* Fe12CoNi3 in Pm-3m: DFT (PBEsol) mass density 8.484 g/cm^3, average nearest-neighbor distance 2.426 Å, cell parameter a 5.616 Å, average distance from Co to its 8 nearest neighbors 2.419 Å, average distance from Ni to its 8 nearest neighbors 2.436 Å
* Nb2MoWB2 in Pm: DFT (r2SCAN) mass density 10.45 g/cm^3, average nearest-neighbor distance 2.262 Å, average distance from Mo to its 9 nearest neighbors 2.747 Å, average distance from W to its 9 nearest neighbors 2.750 Å
* Cs2Br2Cl3F in P3m1, no. 156: hybrid DFT (HSE06) mass density 2.481 g/cm^3, average nearest-neighbor distance 2.508 Å, cell parameter a 5.421 Å, c 14.49 Å, avg. NN distance (F) 1.997 Å, avg. NN distance (Cl) 2.370 Å
* PtSnTiS4Se2 in Cm, no. 8: HSE06+D3 mass density 5.572 g/cm^3, average nearest-neighbor distance 2.433 Å, cell parameter a 18.14 Å, cell length b 3.576 Å, c 5.952 Å, lattice parameter β (conventional cell) 90.08 °
* Cr16V3Ti5 in P-43m, no. 215: DFT (r2SCAN) mass density 6.615 g/cm^3, average nearest-neighbor distance 2.515 Å, cell parameter a 6.748 Å, average distance from Ti to its 16 nearest neighbors 2.831 Å, average distance from V to its 16 nearest neighbors 2.825 Å
* Ba3CaZn4Sn4 in C2/m: DFT (PBEsol) mass density 5.689 g/cm^3, average nearest-neighbor distance 2.936 Å, cell parameter a 20.36 Å, cell length b 4.627 Å, c 8.008 Å, lattice parameter β (conventional cell) 113.1 °
* CsPbI2Cl in Pmn21: DFT (r2SCAN) mass density 4.931 g/cm^3, average nearest-neighbor distance 3.155 Å, cell parameter a 4.646 Å, cell length b 10.21 Å, c 17.88 Å, avg. NN distance (I) 3.224 Å
* Cu3AgZn2Ge2Se8 in C2: DFT (r2SCAN) mass density 5.559 g/cm^3, average nearest-neighbor distance 2.414 Å, cell parameter a 7.944 Å, cell length b 11.40 Å, c 7.955 Å, lattice parameter β (conventional cell) 90.03 °